First-principles data

| Crystal | Case | Functional | Remark | Result |
|---|---|---|---|---|
| hydrogen-free a-SiOC containing 9 at.% carbon (Si42C10O64 cell) | reaction Si-C + CH3OH → Si-OCH3 + H-C of one molecule with one Si-C bond, scission of one typical 1.92 Å bond, first shell of attacked Si: 2 O + 2 C, of departing C: 4 Si, Si–C–Si angles involving this bond 100°, 110° and 113° | rev-vdW-DF2 on r2SCAN+rVV10 geometries | barely checked against measurements; the glass is a bond-switching model; probably about 0.2 eV too low, to judge by coupled cluster on molecules | transition-state energy (relative to the free gas and the empty glass) 3.22 eV; activation barrier (from the molecule's lowest state beside the bond) 3.77 eV |
| amorphous SiO_x network with stoichiometry x = 1.75 (represented by Si40O70) | reaction Si-Si + HCl → Si-Cl + H-Si of one molecule with one Si-Si bond, mean value for 3 representative bonds | r2SCAN+rVV10 | barely checked against measurements; the glass is a bond-switching model; probably about 0.2 eV too low, to judge by coupled cluster on molecules; many such bonds gave no path | transition-state energy (relative to the free gas and the empty glass) 1.46 eV; activation barrier (from the molecule's lowest state beside the bond) 1.73 eV |
| Zn2SiO4 with an amorphous structure | reaction Si-O + NH3 → Si-NH2 + H-O of one molecule with one Si-O bond, attack on Si with 4 O ligands, at one bond of length 1.63 Å selected for a low TS, leaving O attached to 1 Si and 2 Zn at 112° and 141° relative to the bond | r2SCAN on r2SCAN+rVV10 geometries | barely checked against measurements; a learned potential made the glass; other bonds change too; probably about 0.2 eV too low, to judge by coupled cluster on molecules; the search is unsure in glasses with a metal; the attacked bond doesn't fully break; includes a lasting rearrangement of the glass | transition-state energy (relative to the free gas and the empty glass) 0.88 eV |
| amorphous As2Se3 | reaction As-Se + NH3 → As-NH2 + H-Se of one molecule with one As-Se bond, at one 2.46 Å bond picked for a low transition state, with the attacked As bonded to 3 Se, and the leaving Se to 2 As at an angle of 91° to the bond | r2SCAN+rVV10 | barely checked against measurements; a learned potential made the glass; probably about 0.2 eV too low, to judge by coupled cluster on molecules | transition-state energy (relative to the free gas and the empty glass) 0.69 eV; activation barrier (from the molecule's lowest state beside the bond) 0.99 eV |
| amorphous SiO2 of low density | reaction Si-O + NH3 → Si-NH2 + H-O of one molecule with one Si-O bond, at one 1.61 Å bond picked as typical, with the attacked Si bonded to 4 O, and the leaving O to 2 Si at an angle of 146° to the bond | r2SCAN on r2SCAN+rVV10 geometries | barely checked against measurements; the glass is a bond-switching model; probably about 0.2 eV too low, to judge by coupled cluster on molecules | transition-state energy (relative to the free gas and the empty glass) 1.90 eV |
| La2Si2O7 with an amorphous structure | reaction La-O + NH3 → La-NH2 + H-O of one molecule with one La-O bond, single typical site, bond length 2.64 Å, first shell of target La: 8 O, of leaving O: 1 Si and 3 La, angles to the bond at O: 94°, 98°, 113° | r2SCAN+rVV10 | barely checked against measurements; a learned potential made the glass; other bonds change too; probably about 0.2 eV too low, to judge by coupled cluster on molecules; the search is unsure in glasses with a metal; the attacked bond doesn't fully break; a higher saddle may lie on the way | transition-state energy (relative to the free gas and the empty glass) 1.67 eV; activation barrier (from the molecule's lowest state beside the bond) 1.57 eV |
| Si2N2O with an amorphous structure | reaction Si-N + HCl → Si-Cl + H-N of one molecule with one Si-N bond, cleavage of one 1.72 Å bond selected for a low-lying TS, attacked Si coordinated to 1 O and 3 N, departing N to 3 Si at 87° and 122° relative to the cleaved bond | rev-vdW-DF2 on r2SCAN+rVV10 geometries | barely checked against measurements; a learned potential made the glass; probably about 0.2 eV too low, to judge by coupled cluster on molecules; the highest of 2 saddles; the attacked bond doesn't fully break | transition-state energy (relative to the free gas and the empty glass) 0.43 eV; activation barrier (from the molecule's lowest state beside the bond) 0.10 eV |
| Hf2Si2O5N2 with an amorphous structure | reaction Hf-O + NH3 → Hf-NH2 + H-O of one molecule with one Hf-O bond, site: one bond selected for low TS energy, length: 2.24 Å, attacked Hf neighbours: 6 O, leaving O neighbours: 1 Si + 2 Hf, angles to the bond at O: 98°, 142° | rev-vdW-DF2 on r2SCAN+rVV10 geometries | barely checked against measurements; a learned potential made the glass; other bonds change too; probably about 0.2 eV too low, to judge by coupled cluster on molecules; the search is unsure in glasses with a metal; includes a lasting rearrangement of the glass | transition-state energy (relative to the free gas and the empty glass) -0.17 eV |
| hydrogenated amorphous silicon carbide (SiC:H) with 42% H (modelled as Si40C44H60) | reaction Si-C + HCl → Si-Cl + H-C of one molecule with one Si-C bond, at one 1.9 Å bond picked for a low transition state, with the attacked Si bonded to 4 C, and the leaving C to 4 Si at angles of 84°, 104° and 136° to the bond | r2SCAN on r2SCAN+rVV10 geometries | barely checked against measurements; the glass is a bond-switching model; probably about 0.2 eV too low, to judge by coupled cluster on molecules; the highest of 2 saddles | transition-state energy (relative to the free gas and the empty glass) 0.78 eV; activation barrier (from the molecule's lowest state beside the bond) 0.64 eV |
| amorphous Ta2O5 surface with an OH density of 4.7 nm⁻² | reaction O-H* + AlCl3 → O-AlCl2* + HCl (first ligand exchange), surface cell area 1.27 nm² | RPBE//r2SCAN+rVV10 | r2SCAN+rVV10 missed its lab check on barriers; a higher saddle may lie on the way; one patch of a glass that a learned potential made | transition-state energy (relative to the separated reactants) -0.63 eV; reverse barrier (from an intermediate) 0.51 eV |
| NH2/NH-terminated β-Si3N4(0001) (6.0 NH2/nm², 6.0 NH/nm²) | etch step (*N)2(*NH)Si(OH) + HCl(g) → (*N)2(*NH)SiCl + H2O(g) (HCl replacing OH), 1.50 nm² supercell | RPBE//r2SCAN+rVV10 | r2SCAN+rVV10 missed its lab check on barriers; a higher saddle may lie on the way | transition-state energy (relative to the separated reactants) 1.91 eV; reverse barrier (from the adsorbed products) 1.65 eV |
| amorphous SiOCN with 11 at.% H (Si40O40N18C10H14 model) | reaction Si-C + HBr → Si-Br + H-C of one molecule with one Si-C bond, for one 1.86 Å bond taken as typical, with C (coordinated to 2 H and 2 Si, at 109°, 110° and 112° to the bond) displaced from the attacked Si (coordinated to 2 O, 1 N and 1 C) | PBE0-D3(BJ) on r2SCAN+rVV10 geometries | barely checked against measurements; the glass is a bond-switching model; probably about 0.2 eV too low, to judge by coupled cluster on molecules; the highest of 2 saddles; a higher saddle may lie on the way | transition-state energy (relative to the free gas and the empty glass) 1.46 eV; activation barrier (from the molecule's lowest state beside the bond) 2.10 eV |
| WO3 with an amorphous structure | reaction W-O + HCl → W-Cl + H-O of one molecule with one W-O bond, at a typical 1.69 Å W–O bond, attacked W bonded to 5 O, leaving O bonded to 1 W | rev-vdW-DF2 on r2SCAN+rVV10 geometries | barely checked against measurements; a learned potential made the glass; its cells are open ones, with large voids; probably about 0.2 eV too low, to judge by coupled cluster on molecules; the search is unsure in glasses with a metal; the attacked bond doesn't fully break | transition-state energy (relative to the free gas and the empty glass) 0.64 eV; activation barrier (from the molecule's lowest state beside the bond) 0.46 eV |
| CaMgSi2O6 with an amorphous structure | reaction Ca-O + H2 → Ca-H + H-O of one molecule with one Ca-O bond, mean value for 3 representative bonds | r2SCAN on r2SCAN+rVV10 geometries | barely checked against measurements; a learned potential made the glass; probably about 0.2 eV too low, to judge by coupled cluster on molecules; the search is unsure in glasses with a metal; many such bonds gave no path; at some sites the attacked bond doesn't fully break; at some sites it includes a lasting rearrangement of the glass | transition-state energy (relative to the free gas and the empty glass) 2.56 eV |
| Si(110), with one F on each top Si atom | etch step (*Si)(*SiF)2SiF + Cl(g) → (*Si)(*SiF)SiClF + *SiF• (Cl• breaking the Si-Si chain bond), 1.25 nm² cell | HSE06-D3(BJ)//r2SCAN+rVV10 | this method missed its lab check on barriers; a barrierless path may exist; a lower path may exist; any barrier to the etchant's arrival is left out; other bonds change too; semilocal DFT tends to lower or remove radicals' barriers; the saddle covers only a later part of the step; the saddle may be that of another motion; without the halogen atom's spin-orbit coupling | transition-state energy (relative to the separated reactants) 0.15 eV |
| GeSe with an amorphous structure | reaction Ge-Ge + H2 → Ge-H + H-Ge of one molecule with one Ge-Ge bond, for a typical Ge–Ge bond of 2.55 Å, with 2 Se and 2 Ge neighbors on the attacked atom and 3 Se and 1 Ge on the leaving atom, whose other bonds make angles of 105°, 115° and 132° with this bond | r2SCAN+rVV10 | barely checked against measurements; a learned potential made the glass; other bonds change too; probably about 0.2 eV too low, to judge by coupled cluster on molecules; includes a lasting rearrangement of the glass; a higher saddle may lie on the way | transition-state energy (relative to the free gas and the empty glass) 1.58 eV |